{"compound": "amorphous SiO2 with 4.1 Si-CH3 per nm²", "system": "band of the symmetric C-H stretch of CH3 bonded to Si (6 modes per cell), 1.5 nm² cell", "method": "rev-vdW-DF2", "remark": "not checked against measurements; one small patch, and a learned potential made the glass", "infrared intensity (per cell, field normal to the surface) [km/mol]": 6.7}
{"compound": "H–Si(100)(2×1) with one Si–H bond per dimer atom", "system": "band of the skeletal bend at N bonded to two C and Si (mixed with the motion of the slab's own bonds; one mode per cell) at the reacting site after the step Si-H* + Hf(NEtMe)4 → Si-NEtMe* + HfH(NEtMe)3, lateral cell size 1.2 nm²", "method": "GGA-PBEsol", "remark": "not checked against measurements; the product may have lower forms; less sure, as it couples to atoms that were held", "infrared intensity (per cell, field normal to the surface) [km/mol]": 0.3}